r²SCAN predicts that Sc<sub>2</sub>ZrN<sub>3</sub> (space group Immm) has a computed band gap of 0.0 eV.
r²SCAN predicts that CsCuThSe<sub>2</sub>S (space group Cmcm) has a computed band gap of 2.0 eV.